Computed values

When AlN(0001) with 3 F per 4 outermost Al atoms, after adsorbing 1.0 HF per nm² (simulation cell with a 1.00 nm² cross-section parallel to the surface) is calculated with r²SCAN+rVV10 (remark: a rebuilt layer, which a real surface needn't reach; from a provisional projection; the polar slab has an unscreened field), the arithmetic mean of the H-F ICOHP over added H atoms bonded to 1 F is -6.26 eV and the average H–F ICOBI of added H atoms coordinated to 1 F is 0.44.